First-principles data

P63/m Si3N4(0001) on Fm-3m NiSi2(111) by r²SCAN+rVV10 (remark: this method missed its lab check) → zero-frequency relative permittivity of the film in the normal direction 7.78
cubic Fe (110) covered by hexagonal AlN (10-10) by r²SCAN+rVV10 (remark: this method missed its lab check) → zero-frequency relative permittivity of the film in the normal direction 7.88
cubic Ir (100) covered by cubic ZnGa2O4 (100) by r²SCAN+rVV10 (remark: this method missed its lab check) → zero-frequency relative permittivity of the film in the normal direction 10.5
cubic Al (100) covered by tetragonal MgF2 (110) by r²SCAN+rVV10 (remark: this method missed its lab check) → zero-frequency relative permittivity of the film in the normal direction 5.39
cubic Au (110) covered by orthorhombic ZrO2 (110) by r²SCAN+rVV10 (remark: this method missed its lab check) → zero-frequency relative permittivity of the film in the normal direction 24.4
cubic Pd (111) covered by trigonal Ca(OH)2 (0001) by r²SCAN+rVV10 (remark: this method missed its lab check) → zero-frequency relative permittivity of the film in the normal direction 4.31
P63/mmc BN(0001) on monolayer WSe2 by r²SCAN+rVV10 (remark: this method missed its lab check) → zero-frequency relative permittivity of the film in the normal direction 3.26
cubic Fe (110) covered by orthorhombic YF3 (101) by r²SCAN+rVV10 (remark: this method missed its lab check) → zero-frequency relative permittivity of the film in the normal direction 12.1
W (100) (Im-3m) covered by cubic MgO (100) by r²SCAN+rVV10 (remark: this method missed its lab check) → zero-frequency relative permittivity of the film in the normal direction 9.84
hexagonal MoN (10-10) covered by cubic MgO (100) by r²SCAN+rVV10 (remark: this method missed its lab check) → zero-frequency relative permittivity of the film in the normal direction 9.75
cubic Ir (111) covered by trigonal Mg(OH)2 (0001) by r²SCAN+rVV10 (remark: carriers leaked into the film; this method missed its lab check) → zero-frequency relative permittivity of the film in the normal direction 4.22
Pm-3m LaAlO3(110) on Fm-3m CoSi2(110) by r²SCAN+rVV10 (remark: this method missed its lab check) → zero-frequency relative permittivity of the film in the normal direction 29.6